First-principles data

Pt3TiCa2Ge4 in P-4m2, tetragonal
functional: r2SCAN
Re ε_r at 633 nm wavelength: -1.8
optical dielectric constant (imaginary part, 633 nm): 22

RuLa3 in Cmcm, orthorhombic
functional: r2SCAN
Re ε_r at 633 nm wavelength: -1.2
optical dielectric constant (imaginary part, 633 nm): 22

SnPdNiMg in F-43m, cubic
functional: r2SCAN
Re ε_r at 633 nm wavelength: 1.5
optical dielectric constant (imaginary part, 633 nm): 7.3

Pd3La2As in Fmmm, orthorhombic
functional: r2SCAN
Re ε_r at 633 nm wavelength: 2.6
optical dielectric constant (imaginary part, 633 nm): 16